DFT results

Within r2SCAN, CdTi3N2 in P63/mmc is found to have a mass density of 6.19 g/cc, a formation energy ΔE_cp relative to the most competing phases of 20 meV/atom, an atomization energy per atom of 5.50 eV atom⁻¹ and a density of states at the Fermi level of 0.31 per eV per atom.

Ba2PdP3 in P21/c was studied in r2SCAN+rVV10, where its smallest principal value of ħω_p equals 1.03 eV, its total solar absorptance of a smooth, flat surface equals 66 %, its LSPR quality factor −ε′/ε″ (λ = 633 nm) equals 0.00, its R at 633 nm equals 34 %, its visible light transmittance of a film 10 nm thick equals 42 % and its reflectance difference between polarizations at 633 nm equals 21 points.